| Formula | System | Functional | Remark | Minimum Cl–Mo separation [Å] | Minimum Cl-Cl distance [Å] | Chlorine solute charge by Bader partitioning [e] | GB expansion along the plane normal, referenced to the clean GB [Å] |
|---|---|---|---|---|---|---|---|
| Cl at the Σ3 (112)[1-10] symmetric tilt grain boundary (coherent twin) in bcc Mo | substituting for Mo, 8.22 solute atoms per nm² | r2SCAN meta-GGA | the solute changed the boundary's structure | 2.50 | 2.73 | -0.73 | -0.16 |